DFT results

Formula, Symmetry, Case, Theory, Remark, Result
S3Se2Sn3Te, #156, -, HSE06+D3(BJ), -, computed bandgap 0.00 eV
InN5Sc2Y2, #71, -, DFT-PBEsol, -, K0 184 GPa
F8MgSrZn2, #65, biaxially strained by +1.6% in the (001) plane, DFT-r2SCAN, -, length of lattice vector a 6.799 angstrom; lattice parameter b 7.144 angstrom; c lattice constant 6.568 angstrom; volumetric mass density 4.108 g/cm³; mean NN distance 2.059 angstrom; minimum first-shell distance around Zn 1.994 angstrom
Pt2Se3Te, #156, +1% uniaxial strain parallel to [1-100], r2SCAN+D3(BJ), -, N(E) within ~0.2 eV of EF 0.260 states/eV per atom; E_strained − E_unstrained 0.795 meV per atom; uniaxial tensile stress (negative in compression) 1.203 GPa
GeSnTe2, #6, -, PET-MAD-S 1.6 (machine-learned potential), -, volume per atom 31.2 A^3/atom
Sc2Al3N5, Imm2, -, HSE06+BSE, -, binding energy E_bind of the lowest momentum-direct exciton 0.376 eV; refractive index n at 589 nm with electron-hole interaction 2.363
AgAlZr2, #65, -, r2SCAN+rVV10, -, volume per atom 19.2 A^3/atom
Se2Te6TiZr3, #10, biaxially strained by +2% in the (001) plane, r2SCAN+D3(BJ), without LO-TO splitting, top zone-centre optical mode 238 1/cm
Rb3AsSe4, I-43m, -, DFT-PBEsol, -, conduction-band effective mass 0.67 m_e
Al2CuW, #123, -, DFT-PBEsol, -, volume per atom 14.0 A^3/atom
PSnW2, #99, -, SOGGA11, -, E_form -0.01 eV per atom
NaKTl2Br4, Cmmm, -, MS1, doubtful, conduction-band effective mass 0.36 m_e
C3Ga2ScZr6, #12, -, DFT-r2SCAN, -, computed bandgap 0.00 eV
HfLaNbO6, #163, "+1% (0001) biaxial strain, out-of-plane dimension fixed", HSE12+SOC, -, computed smallest valence-to-conduction band gap at the same k-point 5.809 eV
AlAs2Ga3Sb2, #25, "+1.6% (100) biaxial strain, out-of-plane dimension fixed", DFT-PBEsol, -, computed bandgap 0.00 eV
scandium sesquiselenide, #71, +0.5% uniaxial strain parallel to [010], DFT-PBEsol, without LO-TO splitting, top zone-centre optical mode 278 1/cm
Ta3W2Mo, P4/mmm, -, MS-B86bl, -, N(E) within ~0.2 eV of EF 0.725 states/eV per atom
Cd3MoN4, #31, -, DFT-r2SCAN, without LO-TO splitting, top zone-centre optical mode 848 1/cm
niobium(II) oxide, #221, biaxially strained by +1% in the (110) plane, DFT-r2SCAN, without LO-TO splitting, top zone-centre optical mode 485 1/cm
Co7Ir, #225, -, optB86b-vdW, -, total magnetic moment per atom 1.44 μB/atom
NiSc3, #71, -, DFT (LDA), -, N(E) within ~0.4 eV of EF 1.144 states/eV per atom
BaCoP2Pt, #119, lattice parameters set to BaCoNiP2 values, DFT-PBEsol, -, total magnetic moment per atom 0.13 μB/atom
Mg2Pt3Sc2, #166, -, PET-MAD-S 1.6 (machine-learned potential), -, wavenumber of the lowest-lying optical phonon at the Brillouin zone centre (negative if imaginary) 68.31 1/cm
SrCaZrPbO6, R3, -, HSEsol+SOC, -, computed smallest valence-to-conduction band gap at the same k-point 4.069 eV